At the r2SCAN level, orthorhombic Ni2 P2 Sc1 (space group Pnma) shows a total magnetic moment per atom of 0.00 μ_B/atom.
At the r2SCAN+rVV10 level, monoclinic O4 Sb1 Sc1 (space group P2/c) shows a D_calc of 5.52 g/cm^3, an E_hull (compound itself excluded from the hull) of -85 meV/atom and a cohesive energy Ec of 5.69 eV per atom.
At the PBEsol level, orthorhombic Rb1 Te20 Y7 (space group Cmcm) shows a total magnetic moment per atom of 0.00 μ_B/atom.
According to r2SCAN, the (112) surface of CuNiMn2S4 (space group I-42m) has a surface energy per unit area of 0.61 J m-2.